First-principles data

SnGe2O6 in C2, -1% biaxial strain in the (010) plane
functional: TPSS
electron band mass: 0.41 m_0

HfSn3Se8 in P2/m
functional: PBE+D3(BJ)
lattice parameter a: 6.663 Å
length of lattice vector b: 3.801 Å
c-axis lattice parameter: 11.99 Å
mass per unit volume: 6.376 g/cm3
⟨dNN⟩: 2.707 Å
interaxial angle β in the conventional cell: 90.69 deg

MgSnP2 in R3m
functional: DFT-r2SCAN
mass per unit volume: 3.397 g/cm3
⟨dNN⟩: 2.483 Å
lattice parameter a: 4.134 Å
c-axis lattice parameter: 20.31 Å
⟨d⟩ from the P site to its 4 NNs: 2.540 Å

MoO2Br2 in Cc, +4.5% shear strain between [001] and [010]
functional: rev-vdW-DF2
⟨dNN⟩: 2.038 Å
shortest Mo–neighbor distance in the first coordination shell: 1.740 Å
first-shell Mo bond distance (max.): 1.765 Å